First-principles data

Crystal; Symmetry; Method; Remark; Result; expt.
HfZrRu2P2; P-4m2; PET-OMAD-S (machine-learned potential); -; "elastic tensor component C44 22.93 GPa; polycrystalline Poisson's ratio ν (Hill average) 0.432; speed of sound (longitudinal, polycrystalline) 4.687 km s⁻¹; speed of sound (shear waves, polycrystal) 1.621 km s⁻¹; elastic-constant Debye temperature TD 212.5 K"; -
ScAg2Si2 (scandium silver silicide); I4/mmm, no. 139; PET-OMat-S (machine-learned potential); -; "elastic tensor component C44 37.55 GPa; polycrystalline Poisson's ratio ν (Hill average) 0.335; speed of sound (longitudinal, polycrystalline) 5.011 km s⁻¹; speed of sound (shear waves, polycrystal) 2.496 km s⁻¹; elastic-constant Debye temperature TD 320.1 K"; -
NaCa2PO; P4/mmm; PET-OMAD-S+D3(BJ) (machine-learned potential); -; "elastic tensor component C44 42.44 GPa; polycrystalline Poisson's ratio ν (Hill average) 0.193; speed of sound (longitudinal, polycrystalline) 7.117 km s⁻¹; speed of sound (shear waves, polycrystal) 4.391 km s⁻¹; elastic-constant Debye temperature TD 553.6 K"; -
Ti2IrAl3; R-3m; SevenNet-0 (machine-learned potential); -; "elastic tensor component C44 44.41 GPa; polycrystalline Poisson's ratio ν (Hill average) 0.350; speed of sound (longitudinal, polycrystalline) 5.527 km s⁻¹; speed of sound (shear waves, polycrystal) 2.655 km s⁻¹; elastic-constant Debye temperature TD 355.5 K"; -
CaAg2SnTe4 (calcium silver tin telluride); I-42m, no. 121; SevenNet-l3i5 (machine-learned potential); -; "elastic tensor component C44 8.98 GPa; polycrystalline Poisson's ratio ν (Hill average) 0.403; speed of sound (longitudinal, polycrystalline) 2.914 km s⁻¹; speed of sound (shear waves, polycrystal) 1.176 km s⁻¹; elastic-constant Debye temperature TD 119.5 K"; -
CaScSb (calcium scandium antimonide); I4/mmm, no. 139; PET-OMAD-S (machine-learned potential); -; "elastic tensor component C44 27.60 GPa; polycrystalline Poisson's ratio ν (Hill average) 0.246; speed of sound (longitudinal, polycrystalline) 4.517 km s⁻¹; speed of sound (shear waves, polycrystal) 2.621 km s⁻¹; elastic-constant Debye temperature TD 290.7 K"; -
FeRh2In; P4/mmm; MACE-MPA-0 (machine-learned potential); -; "elastic tensor component C44 89.46 GPa; polycrystalline Poisson's ratio ν (Hill average) 0.335"; -
Hf-Au-In compound HfAuIn; F-43m, no. 216; DFT-r2SCAN; -; "elastic tensor component C44 71.74 GPa; polycrystalline Poisson's ratio ν (Hill average) 0.296; speed of sound (longitudinal, polycrystalline) 4.106 km s⁻¹; speed of sound (shear waves, polycrystal) 2.209 km s⁻¹; elastic-constant Debye temperature TD 261.7 K"; -
In3Al2N2P3; R3m, no. 160; PET-OMAD-S (machine-learned potential); -; "elastic tensor component C44 30.41 GPa; polycrystalline Poisson's ratio ν (Hill average) 0.315; empirical Vickers hardness estimate 5.674 GPa; speed of sound (longitudinal, polycrystalline) 5.558 km s⁻¹; speed of sound (shear waves, polycrystal) 2.887 km s⁻¹; elastic-constant Debye temperature TD 359.7 K"; -
In5N3As2; R-3m, no. 166; PET-OMat-S (machine-learned potential); -; "elastic tensor component C44 48.15 GPa; polycrystalline Poisson's ratio ν (Hill average) 0.344; speed of sound (longitudinal, polycrystalline) 4.350 km s⁻¹; speed of sound (shear waves, polycrystal) 2.121 km s⁻¹; elastic-constant Debye temperature TD 275.6 K"; -
CaNiPdSi2 (calcium nickel palladium silicide); I-4m2, no. 119; PET-OMat-S (machine-learned potential); -; "elastic tensor component C44 50.60 GPa; polycrystalline Poisson's ratio ν (Hill average) 0.315; speed of sound (longitudinal, polycrystalline) 5.565 km s⁻¹; speed of sound (shear waves, polycrystal) 2.895 km s⁻¹; elastic-constant Debye temperature TD 378.3 K"; -
VMo3Ga2C2; P3m1; SevenNet-l3i5 (machine-learned potential); -; "elastic tensor component C44 68.75 GPa; polycrystalline Poisson's ratio ν (Hill average) 0.359; speed of sound (longitudinal, polycrystalline) 5.750 km s⁻¹; speed of sound (shear waves, polycrystal) 2.699 km s⁻¹; elastic-constant Debye temperature TD 383.0 K"; -
CsLi2As (cesium lithium arsenide); R-3m, no. 166; PET-MAD-S 1.6 (machine-learned potential); -; "elastic tensor component C44 5.09 GPa; polycrystalline Poisson's ratio ν (Hill average) 0.216"; -
Sc2GeS; P63/mmc, no. 194; MACE-MPA-0 (machine-learned potential); -; "elastic tensor component C44 56.15 GPa; polycrystalline Poisson's ratio ν (Hill average) 0.272; speed of sound (longitudinal, polycrystalline) 5.381 km s⁻¹; speed of sound (shear waves, polycrystal) 3.010 km s⁻¹; elastic-constant Debye temperature TD 368.8 K"; -
La4Ag2O; I4/mmm; MACE-MPA-0 (machine-learned potential); -; "elastic tensor component C44 14.29 GPa; polycrystalline Poisson's ratio ν (Hill average) 0.351; speed of sound (longitudinal, polycrystalline) 3.375 km s⁻¹; speed of sound (shear waves, polycrystal) 1.615 km s⁻¹; elastic-constant Debye temperature TD 178.9 K"; -
Pd5In; P-6m2; PET-MAD-S 1.6 (machine-learned potential); -; "elastic tensor component C44 50.28 GPa; polycrystalline Poisson's ratio ν (Hill average) 0.370; speed of sound (longitudinal, polycrystalline) 4.186 km s⁻¹; speed of sound (shear waves, polycrystal) 1.901 km s⁻¹; elastic-constant Debye temperature TD 253.6 K"; -
CaGeTe2; R-3m, no. 166; PET-MAD-S 1.6 (machine-learned potential); -; "elastic tensor component C44 40.48 GPa; polycrystalline Poisson's ratio ν (Hill average) 0.223; speed of sound (longitudinal, polycrystalline) 4.016 km s⁻¹; speed of sound (shear waves, polycrystal) 2.398 km s⁻¹; elastic-constant Debye temperature TD 254.3 K"; -
HfNbGe2; R-3m; PET-MAD-S 1.6 (machine-learned potential); -; "elastic tensor component C44 116.5 GPa; polycrystalline Poisson's ratio ν (Hill average) 0.326; speed of sound (longitudinal, polycrystalline) 4.787 km s⁻¹; speed of sound (shear waves, polycrystal) 2.430 km s⁻¹; elastic-constant Debye temperature TD 305.5 K"; -
CoSnCl6; R-3; DFT-PBEsol; -; "elastic tensor component C44 28.86 GPa; highest phonon frequency at q = 0 for the cell used in the calculation 277.0 cm-1; maximum spin magnetic moment on a single atom 2.429 μ_B; polycrystalline Poisson's ratio ν (Hill average) 0.211; speed of sound (longitudinal, polycrystalline) 4.027 km s⁻¹; speed of sound (shear waves, polycrystal) 2.436 km s⁻¹"; -
Mo2Se3Te; P-6m2, no. 187; PET-OMAD-S+D3(BJ) (machine-learned potential); -; "elastic tensor component C44 31.11 GPa; polycrystalline Poisson's ratio ν (Hill average) 0.238"; -
Mg-Rh-Ir compound Mg4Rh3Ir; R-3m, no. 166; PET-OMat-S (machine-learned potential); -; "elastic tensor component C44 50.90 GPa; polycrystalline Poisson's ratio ν (Hill average) 0.290; speed of sound (longitudinal, polycrystalline) 4.909 km s⁻¹; speed of sound (shear waves, polycrystal) 2.669 km s⁻¹; elastic-constant Debye temperature TD 357.8 K"; -
In2GeSTe2; P3m1; SevenNet-0 (machine-learned potential); -; "elastic tensor component C44 10.10 GPa; polycrystalline Poisson's ratio ν (Hill average) 0.325; speed of sound (longitudinal, polycrystalline) 2.760 km s⁻¹; speed of sound (shear waves, polycrystal) 1.405 km s⁻¹; elastic-constant Debye temperature TD 153.5 K"; -
defect chalcopyrite mercury indium selenide; -; PET-OMAD-S (machine-learned potential); -; "elastic tensor component C44 23.60 GPa; polycrystalline Poisson's ratio ν (Hill average) 0.257; speed of sound (longitudinal, polycrystalline) 2.837 km s⁻¹; speed of sound (shear waves, polycrystal) 1.623 km s⁻¹; elastic-constant Debye temperature TD 176.3 K"; -
CsLaSeTe; R3m, no. 160; PET-OMAD-S (machine-learned potential); -; "elastic tensor component C44 17.35 GPa; polycrystalline Poisson's ratio ν (Hill average) 0.298; speed of sound (longitudinal, polycrystalline) 3.004 km s⁻¹; speed of sound (shear waves, polycrystal) 1.610 km s⁻¹; elastic-constant Debye temperature TD 159.1 K"; -
Cd7Se5Te2; R3m, no. 160; PET-OMat-S+D3(BJ) (machine-learned potential); -; "elastic tensor component C44 10.74 GPa; polycrystalline Poisson's ratio ν (Hill average) 0.373; speed of sound (longitudinal, polycrystalline) 3.367 km s⁻¹; speed of sound (shear waves, polycrystal) 1.515 km s⁻¹; elastic-constant Debye temperature TD 163.1 K"; -
HfCoNiSi3 (hafnium cobalt nickel silicide); R3m, no. 160; PET-OMat-S (machine-learned potential); -; "elastic tensor component C44 43.18 GPa; polycrystalline Poisson's ratio ν (Hill average) 0.339; speed of sound (longitudinal, polycrystalline) 5.532 km s⁻¹; speed of sound (shear waves, polycrystal) 2.729 km s⁻¹; elastic-constant Debye temperature TD 373.2 K"; -
Ga7NP6; R3m, no. 160; PET-OMat-S (machine-learned potential); -; "elastic tensor component C44 43.12 GPa; polycrystalline Poisson's ratio ν (Hill average) 0.252; empirical Vickers hardness estimate 7.181 GPa; speed of sound (longitudinal, polycrystalline) 5.862 km s⁻¹; speed of sound (shear waves, polycrystal) 3.377 km s⁻¹; elastic-constant Debye temperature TD 414.3 K"; -
Ca3Ga3Ge2SbO14; P321, no. 150; MACE-MPA-0 (machine-learned potential); -; "elastic tensor component C44 24.93 GPa; polycrystalline Poisson's ratio ν (Hill average) 0.352; speed of sound (longitudinal, polycrystalline) 5.479 km s⁻¹; speed of sound (shear waves, polycrystal) 2.620 km s⁻¹; elastic-constant Debye temperature TD 371.6 K"; -
Mn-Tl-Sn compound MnTlSn; I4mm, no. 107; DFT-HSE06; doubtful: it relaxed to a cell whose proportions differ from the given one's by over 8%; "elastic tensor component C44 -33.10 GPa; maximum spin magnetic moment on a single atom 4.567 μ_B"; -
Ga3Al4Sb7 (gallium aluminum antimonide); I-4m2, no. 119; PET-MAD-S 1.6+D3(BJ) (machine-learned potential); -; "elastic tensor component C44 35.90 GPa; polycrystalline Poisson's ratio ν (Hill average) 0.278; empirical Vickers hardness estimate 4.097 GPa; speed of sound (longitudinal, polycrystalline) 4.280 km s⁻¹; speed of sound (shear waves, polycrystal) 2.374 km s⁻¹; elastic-constant Debye temperature TD 256.8 K"; -
hcp copper; P63/mmc, no. 194; PET-OMAD-S (machine-learned potential); -; "elastic tensor component C44 46.18 GPa; polycrystalline Poisson's ratio ν (Hill average) 0.343; speed of sound (longitudinal, polycrystalline) 4.879 km s⁻¹; speed of sound (shear waves, polycrystal) 2.386 km s⁻¹; elastic-constant Debye temperature TD 355.2 K"; "Cu (3-layer polytype, Fm-3m): Debye temperature = 315 K (calorimetric, Debye curve matched to heat capacity at half of 3R); Cu (Fm-3m): longitudinal speed of sound = 4800 m/s (ultrasound), transverse speed of sound = 2325 m/s, or 2.325 km/s (293 K); Cu (fcc, Fm-3m): Poisson's ratio = 0.35 (293 K)"
SrNi2Cd; R-3m; MACE-MPA-0 (machine-learned potential); -; "elastic tensor component C44 14.98 GPa; polycrystalline Poisson's ratio ν (Hill average) 0.329; speed of sound (longitudinal, polycrystalline) 3.723 km s⁻¹; speed of sound (shear waves, polycrystal) 1.881 km s⁻¹; elastic-constant Debye temperature TD 223.4 K"; -